DFT results

| crystal | system | functional | remark | work function φ [eV] |
|---|---|---|---|---|
| Sn2S3 | P_S center (2-fold site) in a sheet, 1 in 18 | PBEsol | doubtful | 5.1 |